Crystal, Space group, Method, Result
rhombohedral Bi3YO6, R-3, "a photodiode's simulation (drift-diffusion, with HSE06's gap and carriers and r2SCAN's spectrum)", bandwidth-efficiency product 0.00 GHz; quantum efficiency at 850 nm 0.00 %
monoclinic WPb3O6, C2/c, "a photodiode's simulation (drift-diffusion, with HSE06's gap and AMSET on r2SCAN's bands)", bandwidth-efficiency product 0.00 GHz
monoclinic InTeBr, P21/c, "a photodiode's simulation (drift-diffusion, with HSE06's gap and AMSET on r2SCAN's bands)", bandwidth-efficiency product 0.00 GHz; quantum efficiency at 670 nm 0.00 %
triclinic Y2BaSi2O7F2, P-1, "a photodiode's simulation (drift-diffusion, with HSE06's gap and AMSET on r2SCAN's bands)", bandwidth-efficiency product 0.00 GHz; quantum efficiency at 193 nm 0.00 %
Sr2Ga2S5, Pbca, "a photodiode's simulation (drift-diffusion, with HSE06's gap and AMSET on r2SCAN's bands)", bandwidth-efficiency product 0.00 GHz; quantum efficiency at 355 nm 0.00 %
monazite-type CaSO4, P21/c, "a photodiode's simulation (drift-diffusion, with HSE06's gap and AMSET on r2SCAN's bands)", bandwidth-efficiency product 0.00 GHz; quantum efficiency at 193 nm 0.00 %
wurtzite-derived MoZn3N4, -, "a photodiode's simulation (drift-diffusion, with HSE06's gap and AMSET on r2SCAN's bands)", bandwidth-efficiency product 0.00 GHz; quantum efficiency at 670 nm 0.00 %
orthorhombic AlZnON, Pmc21, "a photodiode's simulation (drift-diffusion, with HSE06's gap and AMSET on r2SCAN's bands)", bandwidth-efficiency product 0.00 GHz; quantum efficiency at 355 nm 0.00 %